Calculated properties

With PBE0-D3(BJ)//ωB97X-D3(BJ), we obtain for an intermediate of the gas-phase ligand exchange Al(CH3)3 + BH3 → AlH(CH3)2 + BH2CH3 (singlet, with both the old and the new bonds) (remark: not checked against measurements) an enthalpy at 298 K relative to the separated reactants of -152.3 kJ/mol. With HSE06 on r²SCAN geometries, we obtain for the coherent twin interface on the (111) plane in InP (F-43m) (rotation twin, stretched equally by 2% along both in-plane directions) (remark: not checked against measurements) a fault energy of 11.0 mJ/m². Calculations on an O atom (bonded to 3 Ga; 3.96 Å from the defect) at interstitial H (charge -1; as a hydroxyl; nearest metals Ga at 2.5 Å, Ga at 2.5 Å, Ga at 2.7 Å, Ga at 3.0 Å and Ga at 3.1 Å) in non-crystalline In-Ga oxide of metal composition In:Ga = 1:5 with r2SCAN (remark: not checked against measurements; a learned potential made the glass; metals trap two of the electrons, and in HSE06 such forms are almost never as stable as charge +1; includes a lasting rearrangement of the glass; without the cell's charged background, about 0.2 eV higher per unit of positive charge; with the core hole its sign may differ) yield an initial-state O 1s binding-energy shift (relative to its element's mean in the defect-free film) of 0.17 eV and an initial-state O 1s binding-energy shift (relative to the same atom without the defect) of -0.21 eV. With transition-state theory on r²SCAN+rVV10, we obtain for the reaction [C6H4N3]* + MoO2Cl2 → Cl* + [C6H4N3]MoO2Cl at a full inhibitor layer of benzotriazole (bound by benzotriazole + NH2* → C6H4N3* + NH3; 3.4 per nm²) on a-Si3N4 surface bearing 4.3 NH2 groups and 4.3 NH groups per nm² (1.16 nm² periodic slab, gas held at 10 Pa) (remark: not checked against measurements; an unconfirmed saddle; its edge-sharing tetrahedra may be unusually reactive; one patch of a glass that a learned potential made; the slab has a lower form; with estimated vibrations) a Arrhenius activation energy of the reaction from the adsorbed state (400 °C) of 1.61 eV, a log10 of the prefactor of the reaction from the adsorbed state in s⁻¹ (400 °C) of 13.2, a log10 of the rate constant of the reaction from the adsorbed state in s⁻¹ (400 °C) of 1.2, a log10 of the reverse rate constant in s⁻¹ (400 °C) of 9.6 and a log10 of the reaction probability per collision (400 °C) of -10.5. With transition-state theory on optB88-vdW//r²SCAN+rVV10, we obtain for the reaction [C6H5N]H* + MoO2Cl2 → [C6H5N]MoO2Cl* + HCl at a full inhibitor layer of aniline (bound by aniline → C6H6N* + H*; 1.4 per nm²), less one molecule per cell, on dehydrated surface of amorphous SiO2 bearing strained, exposed Si centers and 1.4 free OH groups per square nanometer (1.45 nm² periodic slab, gas held at 10 Pa) (remark: not checked against measurements; one patch of a glass that a learned potential made; the slab has a lower form; with estimated vibrations) a log10 of the rate constant of the reaction from the adsorbed state in s⁻¹ (400 °C) of 2.5. Calculations on interstitial N in HfZrO4 (Pc) (polar orthorhombic phase, Hf and Zr in alternate (001) planes, charge +2, spin 1/2, about C1 symmetry, nucleus: Hf with 7 O at 1.97 to 2.27 Å and 1 N at 2.37 Å, 2.37 Å from the atom with the most spin) with r²SCAN on HSE06 geometries yield a net spin on the atom (in its Voronoi cell) of 0.016 electrons. With PBEsol ΔSCF on r²SCAN+rVV10 geometries, we obtain for a Cl atom (in Cl3Si; bonded to Si, and to Hf of the surface; one of 2 alike) of reacted SiCl4 (split into Cl3Si (on Hf and O) and Cl (on Hf)) on surface-hydroxylated m-HfO2(-111) (2.3 OH_t and 2.3 OH_br per nm²) (adsorbate coverage of 0.76 per nm²) (remark: its lab check passed, but had no case like this; other products may be lower) a core-level Cl 2p3/2 binding energy (from the vacuum level of the adsorbate-free surface, calibrated to one measured line) of 204.73 eV. Calculations on gaseous PCl2 (name: phosphorus dichloride) with ωB97M-V without VV10//ωB97X-D3(BJ) (remark: not checked against measurements) yield a mean static electronic polarizability of 8.19 Å³. With HSE06 on r²SCAN geometries, we obtain for an O atom (neighbours Ga at 1.94 Å (which has 5 O), In at 2.04 Å (3 O), In at 2.29 Å (7 O); 4.13 Å from the defect) at an O vacancy (charge +1; the missing O was bonded to 1 In and 2 Ga; nearest metals Ga at 1.5 Å, Ga at 2.1 Å, In at 2.2 Å, Ga at 3.4 Å and Ga at 3.4 Å) in non-crystalline In-Ga oxide of metal composition In:Ga = 1:2 (remark: a learned potential made the glass; this form is never the stable one in HSE06) a net s spin on the atom (in its PAW sphere) of 0.002 electrons and a net p spin on the atom (in its PAW sphere) of 0.052 electrons. Calculations on W in place of one Si atom in the top plane of the Si-terminated MnP-type RhSi(011) surface (axes chosen so that b < a < c) with rev-vdW-DF2 (remark: this method missed its lab check on pure metals; magnetic, but relaxed without spin) yield a substitution energy (W taken from solid W, Si returned to solid Si) of 3.67 eV. Calculations on dissociative electron attachment to gas-phase YH2(OH) forming OH⁻ and YH2 with r²SCAN-D4//ωB97X-D3(BJ) (remark: not checked against measurements) yield a thermochemical threshold energy at 0 K of 3.84 eV. Calculations on the transition state in the aqueous cleavage of the Si-O bond of Si(OSiH3)(CH3)2-OSiH3 (a cluster model of a low-k organosilicate) by HF with H3O⁺ (3 further explicit waters, etchant at 1 mol/L, its parts already together, direct path with no adduct; at this point: Si-F forms, Si-O breaks and 3 H transfers) with ωB97M-V/SMD//B3LYP-D4 yield a Si-O Wiberg bond order (bond to the leaving group) of 0.46, an intrinsic atomic orbital charge on the central Si of 1.68 e, an intrinsic atomic orbital charge on the leaving O of -0.93 e and a Si-F Wiberg bond order (forming bond) of 0.29. Calculations on an F atom (bonded to N; one of 3 alike) of intact adsorbed NF3 on clean Ir(111) (adsorbate coverage of 0.98 per nm²) with PBEsol ΔSCF on r²SCAN+rVV10 geometries (remark: its lab check passed, but had no case like this; at best metastable, as a reacted form is lower) yield a core-level F 1s binding energy (from the Fermi level, calibrated to one measured line) of 685.66 eV. With HSE06, we obtain for Ge_Al in AlN (charge 0, spin 1/2, about Cs symmetry, nucleus: Al with 4 N at 1.89 to 1.90 Å, 5.22 Å from the atom with the most spin, mean of 2 alike) (remark: this charge is never the stable one; the isotropic part lacks core polarization) an isotropic ²⁷Al hyperfine coupling a of 10.7 MHz and an axial ²⁷Al hyperfine coupling b (A∥ = a + 2b) of 0.40 MHz. With HSE06 ΔSCF, we obtain for the mean line of the regular O atoms inside the amorphous HfO2 in a stack of HfO2/SiO2 on Si(110) (remark: one small model of the interface; includes this model's interface dipole) a core-level O 1s binding-energy shift (relative to the mean line inside the amorphous SiO2 on the channel's upper face) of -1.73 eV. With rev-vdW-DF2//r²SCAN+rVV10, we obtain for the reaction C2H3O2* + NH3 → AcOH + NH2* at a full inhibitor layer of acetic acid (bound by AcOH → C2H3O2* + ½ H2; 6.7 per nm²) on bare Cu(111) (1.48 nm² cell) (remark: r2SCAN+rVV10 missed its lab check on layers' densities and losses; other bonds change too) a transition-state energy (relative to the separated reactants) of 0.39 eV, a reaction energy (from the separated reactants to the adsorbed products) of 0.39 eV, a reaction energy (from the separated reactants to the separated products) of 0.78 eV and a desorption energy of the gaseous product of 0.39 eV. Calculations on the band of the wag of NH2 bonded to Ga (mixed with the torsion of NH3 bonded to Ga; the 2nd highest in wavenumber of 3 such; 3 modes per cell) on GaN(0001), with NH2 on three in four of the top Ga atoms and NH3 on the rest (1.0 nm² cell) with rev-vdW-DF2 (remark: not checked against measurements; the slab has an unscreened polarization field) yield an infrared intensity (per cell, field normal to the surface) of 6.0 km/mol. Calculations on gaseous RhHCl2 with PBE0-D3(BJ) (remark: a ground state's spin is unsure) yield a dipole moment of 0.28 D, a HOMO energy of -7.97 eV, a calculated HOMO-LUMO gap of 2.96 eV, a zero-point energy of 22.3 kJ/mol, a standard entropy at 298 K of 316 J/(mol K) and a harmonic wavenumber of the strongest infrared band of 437 cm-1. Calculations on the 180° DW on (11-20) in wurtzite-type Al0.833Ga0.167N (a-plane (armchair) inversion domain boundary, one random occupation of 240 lattice sites) with PBEsol on r²SCAN+rVV10 geometries (remark: not checked against measurements) yield a wall energy of 307 mJ/m² and a mean barrier for the wall to move one step, held flat of 294 mJ/m². Calculations on the reaction 1/2 Br2(g) → Br(surface) on initially bare Ge(100), with buckled dimers (p(2×2)), after adsorbing 3.1 Br per nm² (1.28 nm² cell) with r²SCAN+rVV10 (remark: this method missed its lab check on metals) yield a mean reaction energy (from zero up to this coverage) of -2.01 eV and a mean reaction energy (from 1.6 per nm² up to this coverage) of -2.01 eV. With HSE06, we obtain for C-alloyed polar Pca2₁ ZrO2 with C on 6.25% of cation sites (fully relaxed Zr30C2O64 supercell, one special quasi-random structure) (remark: not checked against measurements) a mean optical permittivity of 4.53. With rev-vdW-DF2, we obtain for CH3N(CH3)CH2CHN(CH2)CH3 adsorbed on the Al/Co-terminated CoAl(110) surface a shortest bond from adsorbate C to surface Co of 2.01 Å, a shortest bond from adsorbate N to surface Al of 2.06 Å, a longest C-N bond length within the adsorbate of 1.51 Å and a C-C bond length within the adsorbate of 1.53 Å. With r²SCAN ΔSCF, we obtain for Re on Sn's site in rutile SnO2 (P42/mnm) (charge +3, atom: Sn with 6 O at 2.02 to 2.23 Å, 3.2 Å from the defect) (remark: such values missed their lab check, which had only other elements; less sure, as charge may have moved towards the hole) a core-level Sn 3d binding-energy shift (relative to the perfect crystal) of 1.39 eV and a final-state (screening) part of the Sn 3d shift (relative to the perfect crystal) of -0.13 eV. With r²SCAN on HSE06 geometries, we obtain for V_Hf in HfSiO4 (I41/amd) (charge +1, spin 1/2, about C1 symmetry, nucleus: Si with 4 O at 1.62 to 1.63 Å, 3.43 Å from the atom with the most spin) (remark: the state is in doubt) a net spin on the atom (in its Voronoi cell) of 0.000 electrons.